r2SCAN gives Sc6Ti2N7 (Fm-3m, cubic) an E_form of -1.94 eV per atom.

r2SCAN+DMFT at 600 K with no U on the anions gives SrNbO3 (Pnma, orthorhombic) (double counting: following, kelvin: 600, wavelength: 633) a PM-phase bandgap Eg in the DMFT calculation of optical spectra of 0.0 eV and a R(633 nm) from DMFT of 51 %.

HSE06 gives LaScP2O2N4 (C2/c, monoclinic) (temperature: 300) a largest principal value of the lattice thermal conductivity tensor at 300 K (HSE06, phonon BTE) of 12.93 W m-1 K-1, an average isotopically pure lattice thermal conductivity at 300 K (BTE, HSE06) of 9.52 W m-1 K-1, a relative weight of the four-phonon channel in the scattering of phonons that carry heat, from HSE06-based Boltzmann transport at 300 K of 3.9 %, a MFP below which phonons contribute 50% of κ_lat at 300 K (HSE06, BTE) of 77.5 nm, a phonon thermal conductivity along a at 300 K from the BTE with HSE06 force constants of 9.70 W m-1 K-1 and a lattice thermal conductivity along the b axis at 300 K from the Boltzmann transport equation with HSE06 of 5.90 W m-1 K-1.

r2SCAN+D4 predicts that Bi2CdS4 (R-3m) has a ΔE vs. competing phases of 32 meV/atom.

r2SCAN+rVV10 gives the (111) surface of Cd2In4Sn2AsP7 (Cm) (remark: may be polar) a surface energy of 0.85 J/m2.

r2SCAN predicts that BaSO3 (R3m, rhombohedral) has an ε(0) of 9.5.

r2SCAN predicts that SrW2O7 (P21/c, monoclinic) has a bulk elastic modulus of 76 GPa.

HSE06 with spin-orbit coupling where it matters, at 300 K predicts that InGe2Se (P3m1, trigonal) (carriers: electrons) has an electron density-of-states effective mass (HSE06) of 0.07 mₑ.